With r2SCAN+rVV10, we obtain for Be/Si co-substituted AlN in the layered hexagonal phase, kept flat, with cation-site fractions of 4.17% and 4.17%, respectively (stress-free, one quasi-random Al44Be2Si2N48 cell) an effective CN of Al of 4.6, an average first-shell bond length of Al of 1.938 Å, an effective CN of Be of 3.8, an average first-shell bond length of Be of 1.846 Å, an effective CN of Si of 4.4 and an average first-shell bond length of Si of 1.824 Å.
Calculations on zinc-blende AlN co-doped with 4.17% Si on the cation sublattice and 4.17% C on the anion sublattice (stress-free, one quasi-random Al46Si2C2N46 cell) with r2SCAN+rVV10 yield an effective CN of Al of 4.0, an average first-shell bond length of Al of 1.894 Å, an effective CN of Si of 4.0, an average first-shell bond length of Si of 1.802 Å, an effective CN of N of 4.0 and an average first-shell bond length of N of 1.889 Å.